Computed values

formula	symmetry	system	method	distance from the Pd atom to its nearest neighbour, N (charge -1) [Å]	displacement of the Pd atom from the lattice site (charge -1) [Å]	distance from the Pd atom to its nearest neighbour, N (charge -2) [Å]	displacement of the Pd atom from the lattice site (charge -2) [Å]	distance from the Pd atom to its nearest neighbour, N (charge -3) [Å]	displacement of the Pd atom from the lattice site (charge -3) [Å]
monoclinic ordered In0.125Al0.875N	Cm	Pd incorporated on the Al sublattice (PdAl), alloy with ordered site occupancy, 2a crystallographic site with 4 adjacent nitrogen atoms, 1.91 Å away on average	DFT-r2SCAN	2.16	0.06	2.19	0.11	2.22	0.46
cubic BN	F-43m	Pd incorporated on the B sublattice (PdB)	DFT-r2SCAN	1.90	0.09	1.92	0.02	1.95	0.02